Computed values

When the (116) surface of Sc3TaRu4 [I4/mmm] is calculated with r2SCAN, the work function is 3.87 eV.